Crystal  Space group  System  Theory  Remark  Result
TiSi2O6  C2  +3.6% uniaxial strain along [010]  r2SCAN  -  calculated smallest direct gap 4.844 eV
monoclinic Ge2SnC2  C2/m  -  PET-OMAD-S (machine-learned potential)  doubtful: it relaxed to a cell whose proportions differ from the given one's by over 8%; without LO-TO splitting  highest Γ-point phonon frequency 1078 cm^-1
tetragonal Cd4MnPd5 intermetallic  P4/mmm  AFM stacking of FM (001) layers  r2SCAN  -  near-Fermi-level density of states (DOS, window half-width ≈ 0.4 eV) 0.290 states/eV per atom; largest local spin magnetic moment μ_spin 3.981 Bohr magnetons
CH4N2O  P21212  at 2 GPa  TASK  -  calculated band gap 6.8 eV
RbPbCl3  R-3c  -  r2SCAN  -  cell volume per atom 34 Å^3/atom
triclinic C12H10Br2ZnN2O4  P-1  -  MACE-MPA-0+D3(BJ) (machine-learned potential)  without LO-TO splitting  highest Γ-point phonon frequency 3123 cm^-1
orthorhombic ordered ZrIn0.5Al0.25Ga0.25  Cmmm  (001) biaxial strain, ε∥ = +2%, ε⊥ = 0  optB88-vdW  -  near-Fermi-level density of states (DOS, window half-width ≈ 0.4 eV) 0.714 states/eV per atom
tetragonal LuMnRuGe2 (lutetium manganese ruthenium germanide)  I-4m2  -  PBEsol  -  formation energy from the elements -0.5 eV per atom